DFT results

Task: estimate the DFT-r2SCAN result for HfOZr4 (C2/c, monoclinic).
Answer: coherence length without defects in r2SCAN 498 nm, London penetration depth without defects in r2SCAN 109 nm, product of λ and the phonons' mean square energy in r2SCAN 161 meV² and logarithmic mean energy of the phonons that couple in r2SCAN 14.8 meV

Q: What does DFT-r2SCAN give for Ba4Ag3Zn (Pmm2)?
A: The coherence length without defects in r2SCAN is 2787 nm, the London penetration depth without defects in r2SCAN is 76 nm, the product of λ and the phonons' mean square energy is 25.2 meV² and the logarithmic mean energy of the phonons that couple in r2SCAN is 6.5 meV.

Task: estimate the DFT-r2SCAN result for Al4CaSm (F-43m, cubic).
Answer: coherence length without defects in r2SCAN 1098 nm, London penetration depth without defects in r2SCAN 60 nm, product of λ and the phonons' mean square energy in r2SCAN 220 meV² and logarithmic mean energy of the phonons that couple in r2SCAN 19.0 meV

Q: What does DFT-r2SCAN give for ScZr3 (P63/mmc)?
A: The coherence length without defects in r2SCAN is 564 nm, the London penetration depth without defects in r2SCAN is 74 nm, the product of λ and the phonons' mean square energy is 126.7 meV² and the logarithmic mean energy of the phonons that couple in r2SCAN is 15.3 meV.

Task: estimate the DFT-r2SCAN result for OSbSc2 (Pmmn, orthorhombic).
Answer: coherence length without defects in r2SCAN 2149 nm, London penetration depth without defects 69 nm, product of λ and the phonons' mean square energy in r2SCAN 273 meV² and logarithmic mean energy of the phonons that couple in r2SCAN 18.5 meV

Q: What does DFT-r2SCAN give for GeHf3N (Cmcm, orthorhombic)?
A: The coherence length without defects in r2SCAN is 1051 nm, the London penetration depth without defects is 68 nm, the product of λ and the phonons' mean square energy in r2SCAN is 313 meV² and the logarithmic mean energy of the phonons that couple in r2SCAN is 18.9 meV.

Task: estimate the DFT-r2SCAN result for CaIrSn (Pnma, orthorhombic).
Answer: coherence length without defects in r2SCAN 2770 nm, London penetration depth without defects in r2SCAN 59 nm, product of λ and the phonons' mean square energy in r2SCAN 68 meV² and logarithmic mean energy of the phonons that couple 9.8 meV

Task: estimate the DFT-r2SCAN result for CdEr4S2 (Cmcm, orthorhombic).
Answer: coherence length without defects in r2SCAN 1702 nm, London penetration depth without defects in r2SCAN 88 nm, product of λ and the phonons' mean square energy in r2SCAN 102 meV² and logarithmic mean energy of the phonons that couple 10.8 meV

Q: What does DFT-r2SCAN give for HgPd6Te2 (I4mm, tetragonal)?
A: The coherence length without defects in r2SCAN is 1025 nm, the London penetration depth without defects in r2SCAN is 76 nm, the product of λ and the phonons' mean square energy in r2SCAN is 53 meV² and the logarithmic mean energy of the phonons that couple in r2SCAN is 9.2 meV.

Q: What does DFT-r2SCAN give for perovskite CaNbO3?
A: The coherence length without defects in r2SCAN is 3171 nm, the London penetration depth without defects in r2SCAN is 56 nm, the product of λ and the phonons' mean square energy in r2SCAN is 654 meV² and the logarithmic mean energy of the phonons that couple is 34.1 meV.

Q: What does DFT-r2SCAN give for GeN2Ti4 (Cmcm, orthorhombic)?
A: The coherence length without defects in r2SCAN is 3063 nm, the London penetration depth without defects in r2SCAN is 78 nm, the product of λ and the phonons' mean square energy in r2SCAN is 496 meV², the logarithmic mean energy of the phonons that couple in r2SCAN is 30.8 meV and the depairing current density without defects is 0.55 MA/cm².

Task: estimate the DFT-r2SCAN result for HfSi2Ta3 (Fmm2, orthorhombic).
Answer: coherence length without defects in r2SCAN 752 nm, London penetration depth without defects in r2SCAN 61 nm, product of λ and the phonons' mean square energy in r2SCAN 170 meV² and logarithmic mean energy of the phonons that couple 15.9 meV

Task: estimate the DFT-r2SCAN result for N3Tb4 (I4/mmm, tetragonal).
Answer: coherence length without defects in r2SCAN 5589 nm, London penetration depth without defects in r2SCAN 61 nm, product of λ and the phonons' mean square energy in r2SCAN 383 meV², logarithmic mean energy of the phonons that couple in r2SCAN 25.5 meV and depairing current density without defects 0.48 MA/cm²

Q: What does DFT-r2SCAN give for Al7Mg6 (R-3m, rhombohedral)?
A: The coherence length without defects in r2SCAN is 2167 nm, the London penetration depth without defects in r2SCAN is 36 nm, the product of λ and the phonons' mean square energy in r2SCAN is 267 meV² and the logarithmic mean energy of the phonons that couple in r2SCAN is 21.1 meV.

Q: What does DFT-r2SCAN give for Ga4NiTb (Cmcm, orthorhombic)?
A: The coherence length without defects in r2SCAN is 1077 nm, the London penetration depth without defects is 50 nm, the product of λ and the phonons' mean square energy in r2SCAN is 108 meV² and the logarithmic mean energy of the phonons that couple in r2SCAN is 12.7 meV.

Q: What does DFT-r2SCAN give for BaGaPt (P213, cubic)?
A: The coherence length without defects in r2SCAN is 383 nm, the London penetration depth without defects in r2SCAN is 77 nm, the product of λ and the phonons' mean square energy in r2SCAN is 73 meV² and the logarithmic mean energy of the phonons that couple in r2SCAN is 8.1 meV.

Q: What does DFT-r2SCAN give for AlCo3Zr3 (Cmcm, orthorhombic)?
A: The coherence length without defects in r2SCAN is 379 nm, the London penetration depth without defects is 71 nm, the product of λ and the phonons' mean square energy in r2SCAN is 169 meV² and the logarithmic mean energy of the phonons that couple in r2SCAN is 16.2 meV.

Task: estimate the DFT-r2SCAN result for LaPd2Al3 (P6/mmm).
Answer: coherence length without defects in r2SCAN 1301 nm, London penetration depth without defects in r2SCAN 42 nm, product of λ and the phonons' mean square energy in r2SCAN 169 meV² and logarithmic mean energy of the phonons that couple in r2SCAN 15.8 meV

Q: What does DFT-r2SCAN give for In2Ir5Sn5 (I4mm, tetragonal)?
A: The coherence length without defects in r2SCAN is 605 nm, the London penetration depth without defects in r2SCAN is 89 nm, the product of λ and the phonons' mean square energy in r2SCAN is 93 meV² and the logarithmic mean energy of the phonons that couple in r2SCAN is 12.3 meV.

Q: What does DFT-r2SCAN give for Cu7Ge3 (C2/m, monoclinic)?
A: The coherence length without defects in r2SCAN is 4233 nm, the London penetration depth without defects in r2SCAN is 33 nm, the product of λ and the phonons' mean square energy in r2SCAN is 95 meV² and the logarithmic mean energy of the phonons that couple in r2SCAN is 13.1 meV.

Q: What does DFT-r2SCAN give for Al4SmSr (F-43m, cubic)?
A: The coherence length without defects in r2SCAN is 2490 nm, the London penetration depth without defects in r2SCAN is 58 nm, the product of λ and the phonons' mean square energy in r2SCAN is 179 meV² and the logarithmic mean energy of the phonons that couple in r2SCAN is 17.9 meV.

Task: estimate the DFT-r2SCAN result for N2Ti5 (C2/c, monoclinic).
Answer: coherence length without defects in r2SCAN 1271 nm, London penetration depth without defects 110 nm, product of λ and the phonons' mean square energy in r2SCAN 432 meV² and logarithmic mean energy of the phonons that couple in r2SCAN 28.5 meV

Q: What does DFT-r2SCAN give for Au6Si2Y (P4/mmm, tetragonal)?
A: The coherence length without defects in r2SCAN is 864 nm, the London penetration depth without defects in r2SCAN is 47 nm, the product of λ and the phonons' mean square energy in r2SCAN is 115 meV² and the logarithmic mean energy of the phonons that couple in r2SCAN is 7.7 meV.

Q: What does DFT-r2SCAN give for AgCaIn4 (Cmcm, orthorhombic)?
A: The coherence length without defects in r2SCAN is 1617 nm, the London penetration depth without defects in r2SCAN is 53 nm, the product of λ and the phonons' mean square energy in r2SCAN is 46 meV², the logarithmic mean energy of the phonons that couple in r2SCAN is 7.1 meV and the depairing current density without defects is 2.26 MA/cm².